{"compound": "(2×1)-O/W(110) with 1/2 ML of O at 3-fold sites", "system": "reaction aniline → NHPh* + H* (by N-H scission, with the H going to the surface's O), A = 1.13 nm² per cell", "method": "RPBE//r²SCAN+rVV10", "remark": "r2SCAN+rVV10 missed its lab check on barriers", "activation energy from the adsorbed state [eV]": 1.03, "E_TS relative to the separated reactants [eV]": 1.09}
{"compound": "otherwise Cl-terminated Ge(001)-(2×1)", "system": "reaction AsH3(g) → AsH2* + H* (dissociative adsorption) at the two atoms of one dimer (bare Ge and bare Ge), A = 2.56 nm² per surface cell", "method": "HSE06-D3(BJ)//r²SCAN+rVV10 with a ωB97M-V cluster correction", "remark": "r2SCAN+rVV10 missed its lab check on barriers", "activation barrier relative to the adsorbed state [eV]": 1.20, "E_TS relative to separated reactants [eV]": -0.15, "reverse reaction barrier [eV]": 1.89}
{"compound": "Mo (110), bare", "system": "reaction HfCp(OMe)3 → C8H13HfO3* + H* (by C-H scission; HfCp(OMe)3 = (cyclopentadienyl)trimethoxohafnium), A = 1.12 nm² per cell", "method": "rev-vdW-DF2//r²SCAN+rVV10", "remark": "r2SCAN+rVV10 missed its lab check on barriers", "activation energy from the adsorbed state [eV]": 0.44, "E_TS relative to the separated reactants [eV]": -2.45}
{"compound": "hydroxylated rutile SnO2(110) with 4.7 on-top OH and 4.7 bridging OH per square nanometre", "system": "reaction O-H* + O-Sn(NMe2)3* → (O)2Sn(NMe2)2* + HNMe2 (later ligand exchange; following O-H* + Sn(NMe2)4 → O-Sn(NMe2)3* + HNMe2; the grafted Sn is bonded to one O and one OH of the surface), A = 1.29 nm² per surface cell", "method": "RPBE//r²SCAN+rVV10", "remark": "r2SCAN+rVV10 missed its lab check on barriers; a lower path may exist; sensitive to the slab's thickness", "activation energy [eV]": 0.30}
{"compound": "amorphous SiO2 with 4.1 OH/nm²", "system": "reaction PhPO3H2 → C6H6O3P* + H* (by O-H scission, opening one of the surface's Si-O bonds; PhPO3H2 = phenylphosphonic acid), A = 1.45 nm² per cell", "method": "HSE06-D3(BJ)//r²SCAN+rVV10", "remark": "r2SCAN+rVV10 missed its lab check on barriers; one patch of a glass that a learned potential made; the slab has a lower form", "activation energy from the adsorbed state [eV]": 1.41, "E_TS relative to the separated reactants [eV]": -0.43}
{"compound": "Si(100)-(2×1) with two Cl per dimer, one on each dimer atom", "system": "reaction PH2(tBu) → PH(tBu)* + H* (opening one of the surface's Si-Si bonds; PH2(tBu) = (tert-butyl)phosphine), A = 1.18 nm² per cell", "method": "r²SCAN+rVV10", "remark": "this method missed its lab check on barriers", "activation energy from the adsorbed state [eV]": 1.40, "E_TS relative to the separated reactants [eV]": 1.11}
{"compound": "otherwise hydrogen-covered Si0.5Ge0.5(001)-(2×1) surface, epitaxially strained to the Si lattice parameter (−2.0%)", "system": "reaction Cl* + H* → HCl(g) (recombinative desorption) at the two atoms of one dimer (Ge-Cl and Ge-H), A = 2.36 nm² per surface cell", "method": "HSE06-D3(BJ)//r²SCAN+rVV10 with a ωB97M-V cluster correction", "remark": "r2SCAN+rVV10 missed its lab check on barriers; one random arrangement of the alloy", "activation energy [eV]": 1.99, "barrier for the back reaction of the adsorbed products [eV]": 0.14, "ΔE‡_overall, largest rise from any state to a subsequent one, desorption step included [eV]": 2.15}
{"compound": "amorphous Al2O3 with 7.2 OH per nm²", "system": "reaction O-H* + MoCl5 → O-MoCl4* + HCl at a full inhibitor layer of hexanethiol (bound by HexSH + OH* → C6H13S* + H2O; 4.5 per nm²), 1.11 nm² cell", "method": "HSE06-D3(BJ)//r²SCAN+rVV10", "remark": "not checked against measurements; from a constrained structure, not a true saddle; its electronic state is in doubt; one patch of a glass that a learned potential made; the slab has a lower form", "activation energy from the adsorbed state [eV]": 2.14}
{"compound": "AlN(0001) with 75% of the top-layer Al atoms terminated by NH2 and 25% by NH3", "system": "etch step *Al + *NH2 + HF(g) → *Al-F + NH3(g) (HF turning NH2 into NH3), simulation cell of 1.00 nm²", "method": "rev-vdW-DF2//r²SCAN+rVV10", "remark": "not checked against measurements; a higher saddle may lie on the way; the polar slab has an unscreened field; the saddle covers only a later part of the step", "forward barrier from the starting geometry of the path [eV]": 1.66, "TS energy relative to isolated reactants [eV]": 0.82}
{"compound": "Nb(110) with 0.8 F per nm² on its terrace", "system": "etch step *NbF3 + *F → NbF4(g) (the Nb is an adatom, and takes F from the terrace), 1.23 nm² cell", "method": "rev-vdW-DF2//r²SCAN+rVV10", "remark": "not checked against measurements; a higher saddle may lie on the way", "activation energy [eV]": 0.55, "E_TS − E_products(ads) [eV]": 0.04}
{"compound": "a-Si3N4 with an areal density of 4.3 per nm² for NH2 and 4.3 per nm² for NH", "system": "reaction N-H* + MoF6 → N-MoF5* + HF, A = 1.16 nm² per cell", "method": "rev-vdW-DF2//r²SCAN+rVV10", "remark": "r2SCAN+rVV10 missed its lab check on barriers; a lower path may exist; its edge-sharing tetrahedra may be unusually reactive; one patch of a glass that a learned potential made; the slab has a lower form", "activation energy from the adsorbed state [eV]": 0.58, "E_TS relative to the separated reactants [eV]": -0.38}
{"compound": "amorphous TiO2 with 4.1 OH/nm²", "system": "reaction MoO2Br2 → MoO2Br* + Br*, A = 1.46 nm² per cell", "method": "HSE06-D3(BJ)//r²SCAN+rVV10", "remark": "r2SCAN+rVV10 missed its lab check on barriers; one patch of a glass that a learned potential made; the saddle may be that of another motion", "activation energy from the adsorbed state [eV]": 0.04, "E_TS relative to the separated reactants [eV]": -1.28}
{"compound": "Ru (0001), bare", "system": "reaction SiMe2Cl2 → C2H5Cl2Si* + H* (by C-H scission; SiMe2Cl2 = dichlorodimethylsilane), A = 1.01 nm² per cell", "method": "r²SCAN+rVV10", "remark": "this method missed its lab check on barriers", "activation energy from the adsorbed state [eV]": 0.44, "E_TS relative to the separated reactants [eV]": -0.46}
{"compound": "otherwise clean (11-20)-oriented GaN surface", "system": "reaction CH3* + H* → CH4(g) (recombinative desorption) at two bonded surface atoms (Ga-CH3 and N-H), A = 1.14 nm² per surface cell", "method": "RPBE//r²SCAN+rVV10", "remark": "r2SCAN+rVV10 missed its lab check on barriers", "activation energy [eV]": 2.04, "barrier for the back reaction of the adsorbed products [eV]": 1.52}